DFT results

- gaseous Ir(C15H26P)(CO) (C15H26P has SMILES CCP(CC)CC[c-]1c(C)c(C)c(C)c1C), from the crystal with space group P21/c, 4 formula units per primitive cell: rev-vdW-DF2 μ 4.77 D, mean Ir–C bond distance 2.210 Å, mean Ir–P bond distance 2.216 Å
- neutral K atom interacting with a neutral Xe atom in vacuum, lowest electronic state found, positive if the Xe end is positive: scalar-relativistic r2SCAN electric dipole moment at an internuclear distance of 0.6 Å -3.22 D, electric dipole moment at an internuclear distance of 0.7 Å -1.18 D, electric dipole moment at an internuclear distance of 0.8 Å -1.27 D, electric dipole moment at an internuclear distance of 0.9 Å -1.36 D, electric dipole moment at an internuclear distance of 1 Å -1.27 D, electric dipole moment at an internuclear distance of 1.1 Å 0.57 D